Calculated properties

r2SCAN ΔSCF run on zinc blende cadmium telluride, As substitutional on Te next to a H interstitial defect, charge 0, atom: Te with 4 Cd at 2.78 to 2.86 Å, 3.8 Å from the defect (remark: such values missed their lab check, which had only other elements) finished: ΔEB(Te 3d) relative to the perfect crystal = 0.13 eV, initial-state component of the tellurium 3d XPS chemical shift, referenced to the defect-free host = 0.13 eV, final-state term of the Te 3d CLS (referenced to the defect-free bulk) = 0.00 eV